Compound, Space group, System, Theory, Band-edge margin for hydrogen production at pH 7 with the HSE06 hybrid functional [eV], HSE06 driving force for water oxidation at pH 7 [eV], HSE06 limiting driving force for water splitting at pH 7 on the most stable surface [eV]
monoclinic Li₂BeSiO₄, "Pc, no. 7", (010) face, "band alignment (HSE06, as a correction to r²SCAN+rVV10)", 4.21, 2.64, 2.64